DFT results

An N atom (bonded to 1 H at 1.02 Å and 2 Si at 1.67 to 1.83 Å; 2.8 Å from the defect's centre; 1.1 Å into the amorphous Si3N4 from the interface) at an N vacancy (charge +1; 2.2 Å into the amorphous Si3N4 from the interface) in a stack of Si3N4 on Si(111) was studied in DFT-HSE06 (remark: one small model of the interface), where its intrinsic-atomic-orbital (IAO) charge of N (ground state) equals -0.96 e.